Calculated properties

We ran DFT-PBE on ordered Mg<sub>0.25</sub>Cd<sub>0.25</sub>Zn<sub>0.5</sub>O (Amm2) (+0.75% axial strain in the [010] direction) (remark: doubtful) and found that its ε<sub>s</sub> is 9.7.
When ordered Sc<sub>0.5</sub>In<sub>0.5</sub>N (R-3m) is calculated with DFT (r2SCAN), the ε<sub>s</sub> is 40.1.
When ScInAlN3 (P3m1) (-0.5% biaxial strain in the (0001) plane) is calculated with DFT-PBEsol, the ε<sub>s</sub> is 32.7.
We ran DFT-PBE on Al2O3 (Pnnm) (at 8 GPa) and found that its ε<sub>s</sub> is 9.7. Experimentally, Al2O3 (phase not stated) at ambient pressure has a static permittivity of 10 (ceramic, 298 K).
When ZrGe<sub>3</sub>O<sub>8</sub> (Cmmm) is calculated with DFT-PBEsol, the ε<sub>s</sub> is 33.8.
We ran DFT-PBE on In2AlGaO6 (R3) (-2% biaxial strain in the (0001) plane) and found that its ε<sub>s</sub> is 13.7.
When ordered CdSn<sub>0.5</sub>Ge<sub>0.5</sub>O<sub>3</sub> (R3) is calculated with DFT-PBE (remark: doubtful), the ε<sub>s</sub> is 25.1.
We ran DFT-PBEsol on K2AuAs (Cmcm) (-1% biaxial strain in the (001) plane) (remark: doubtful) and found that its ε<sub>s</sub> is 13.0.